orthorhombic Hf0.5Zr0.5O2 between TiN(111) electrodes with 5.6 more O per nm², O atom (bonded to 2 Hf at 2.10 to 2.20 Å and 2 Ti at 2.23 to 2.41 Å; 2.3 Å from the defect's centre; 1.5 Å into the orthorhombic Hf0.5Zr0.5O2 from the electrode's outer plane that the polarization points towards) at a Ti vacancy (in the electrode's outer plane that the polarization points towards) in a stack by r²SCAN ΔSCF (remark: atoms' shifts narrowly missed their lab check; one small model of the interface; the oxide has a head-to-head domain wall) -> ΔBE (O 1s, same atom, with defect minus without) -0.48 eV
amorphous multicomponent oxide with In, Ga and Zn cations in a mole ratio of 2:2:1, O atom (neighbours Ga at 1.86 Å (which has 4 O), Ga at 1.88 Å (4 O), In at 2.18 Å (5 O)), pristine structure from quench run 6 by LAK ΔSCF on r²SCAN geometries (remark: not checked against measurements; a learned potential made the glass) -> core-electron binding energy shift ΔCEBE of O 1s from the O mean in the defect-free film 0.21 eV